DFT results

Compound & Symmetry & System & Method & Remark & Result \\
\hline
Sc3RhC4 & C2/m & - & DFT-r2SCAN & - & lowest plasmon energy ħω_pl 13.89 eV; hyperbolic bandwidth 0.08 eV \\
LaIr2B2N & I4/mmm & - & DFT-r2SCAN & - & Vzz(Ir) 53.2 ×10²¹ V/m²; Ir quadrupolar asymmetry parameter ηQ 0.00 \\
Cu2Al2TeS3 & C2 & S vacancy, site 4c at 0.25 0.28 0.74 & DD-RSH-CAM & - & transition level ε(+2/0) measured from the VBM 0.98 eV; transition level ε(+2/0) measured down from the CBM 1.94 eV \\
Nb2Pd8Pt & C2/m & - & DFT-r2SCAN & - & Vzz(Pt) -21.5 ×10²¹ V/m²; Pt quadrupolar asymmetry parameter ηQ 0.35 \\
Bi2Ge3S6 & R3m & CB electrons & r2SCAN + SOC & The undoped crystal's own electrons and holes change the coefficient by 10 μV/K or more up to 10²¹ per cm³ at 300 K, up to 10²¹ at 600 K and up to 10²¹ at 900 K, and the second set's often at heavier doping and lower temperature too. Those values, of which some even have their sign reversed, hang on the overlap, and on giving electrons and holes the same relaxation time. r2SCAN can close a real gap. HSE06 gives these bands no gap & Seebeck coefficient at 300 K and a carrier concentration of 1e+21 cm⁻³ 5 uV/K \\
Ca4P6N12S & I-43m & - & DFT-r2SCAN & - & polaron mass for holes 8.5 m_0 \\
Ca8AuZn2 & C2/m & - & DFT-r2SCAN & - & shortest Ca–Zn bond length 3.05 Å; shortest Ca–Au bond length 3.15 Å \\
Fe2AuAl & P4mm & Au-197 Moessbauer spectrometry & DFT-r2SCAN & - & quadrupolar splitting for Au -1.44 mm/s; Vzz(Au) -13.6 ×10²¹ V/m²; Au quadrupolar asymmetry parameter ηQ 0.00 \\
Fm-3m LaSb(100) on Fm-3m PbF2(110) & - & - & r2SCAN+rVV10 with HSE06 band edges & this method failed a lab check: a barrier's change between two metals on one substrate & Schottky barrier height for electrons 1.34 eV \\
Ga2AlAsTe3 & Cm & - & r2SCAN+rVV10 & - & square root of the per-axis mean-square displacement (MSD) of Ga at 0 K 0.045 Å; square root of the per-axis mean-square displacement (MSD) of Al at 0 K 0.054 Å; square root of the per-axis mean-square displacement (MSD) of As at 0 K 0.042 Å; square root of the per-axis mean-square displacement (MSD) of Te at 0 K 0.041 Å \\
Ca2RuGa & R3m & - & r2SCAN+rVV10 & - & DOS at the Fermi level 0.60 per eV per atom; bare electronic specific heat coefficient γ 5.68 mJ/(mol K²) \\
Cs3LiCu2Br8 & P-3m1 & - & DFT-HSE06 & - & computed band gap 1.03 eV \\